GaSb3S2Se2Te2 (Cm); r²SCAN+D3(BJ); mean distance between the gallium site and the 6 closest atoms: 2.662 Å
Ni2Cu3 (Immm), +1% biaxial strain in the (100) plane; r²SCAN; magnetization M: 0.18 μB/atom
Na2AlH5 (P4/mmm); r²SCAN0; V/N: 11.9 A^3/atom
Co7Ni5 (Pmm2), uniaxial strain ε = +3% along [001]; HISS; magnetization M: 1.56 μB/atom
Rb2K2CdBi2 (R-3m); PBEsol; heat of formation: -0.34 eV atom⁻¹
HgPbZn2S3Se (Cm); r²SCAN+rVV10; average electron effective mass: 0.28 m_0
TaIr (Cmcm); MACE-MPA-0 (machine-learned potential); compression modulus: 272 GPa
Zn3S2Se (P6_3mc), at 2 GPa; SevenNet-l3i5 (machine-learned potential); V/N: 20.8 A^3/atom
SiCl4 (I-43m); LDA; calculated band gap: 5.27 eV
CO2 (Pbcn), at 4 GPa; DD-r²SCANH; calculated band gap: 11.64 eV
In3Y4BN8 (P3m1); PET-OMAD-S (machine-learned potential) (remark: without LO-TO splitting); top zone-centre optical mode: 1177 cm⁻¹
Mg2Cd2ZnS5 (Imm2); PET-OMat-S (machine-learned potential); compression modulus: 56 GPa
Mn3Pt (Pm-3n); PET-OMat-S (machine-learned potential) (remark: not the ground state); heat of formation: -0.15 eV atom⁻¹
La2AsSb (R-3m); PBEsol; calculated band gap: 0.00 eV
Sr2LuNbO6 (C2/m); HSE06; heat of formation: -3.25 eV atom⁻¹
Sr2AuAsO6 (C2/m), (010) plane strained biaxially by -0.75%; r²SCAN; V/N: 13.1 A^3/atom
Cs5AuO2Te (P4/mmm), uniaxial strain ε = +1.5% along [001]; r²SCAN; V/N: 39.5 A^3/atom
Cd2Zn3STe4 (R3m); HSE06; V/N: 29.5 A^3/atom
Fe5B2 (Cmmm); PBEsol; average DOS within approximately ±0.2 eV of the Fermi level: 0.630 states/eV per atom; electron spin polarization in an energy window around E_F: -10.09 %; maximum site-projected spin moment: 2.368 Bohr magnetons; E_MAE (easy axis > 0): -0.075 meV per atom; volumetric magnetocrystalline anisotropy K_mc (positive for easy axis, negative for easy plane): -1.291 MJ/m³; M_orb for the most magnetic atomic species: 0.034 Bohr magnetons
MnW5 (Cmmm), AFM, alternating (110) planes; PBEsol; magnetization M: 0.00 μB/atom
ScMnH5 (C2/c); HSE06 (remark: doubtful: the run may have ended in a false, metastable or unconverged electronic or spin state); calculated band gap: 0.00 eV
Mg2CdZnO4 (Pm), uniaxial strain ε = +0.8% along [100]; MACE-MPA-0+D3(BJ) (machine-learned potential); V/N: 13.0 A^3/atom
CaNi4Sb2 (R-3m); PBEsol+SOC; average DOS within approximately ±0.2 eV of the Fermi level: 0.603 states/eV per atom
Sc3GaAl2N6 (Cm), uniaxial strain ε = -1.6% along [001]; PBEsol; hole effective mass (harmonic mean over directions): 0.560 m_0; strain energy: 2.458 meV per atom; stress along the uniaxial loading direction (positive for tension): -3.924 GPa